Simulation summary

PBEsol at r2SCAN's lattice gives a S-on-O substitution in hafnium zirconate (space group Pc, #7) (polar orthorhombic phase, alternating Hf and Zr (001) planes, 0 charge state, 3-fold coordinated O site, C1 symmetry) an interatomic distance d_S–Hf from the defect S, averaged over 2 adjacent Hf atoms of 2.380 Å.